vacancy on the C site near the SiO$_2$-on-4H-SiC(1$\bar{1}$00) interface, site coordinated to 4 Si in the 4H-SiC layer, at a distance of 1.2 Å from interface 2 by HSE06 (remark: one site in one model; a metastable level; the carrier is trapped on other atoms nearby; involves a charge that breaks a bond of the interface's own; this method missed its lab check; includes rebonding) → vertical -1-to--2 level measured from the valence band maximum of 4H-SiC 3.75 eV, E(q = -2, geometry of q = -1) − E(q = -2, relaxed geometry) 1.12 eV, vertical -2-to--1 level measured from the valence band maximum of 4H-SiC 1.96 eV, E(q = -1, geometry of q = -2) − E(q = -1, relaxed geometry) 0.66 eV, configuration coordinate displacement ΔQ for the -1/-2 transition 14.2 amu^½ Å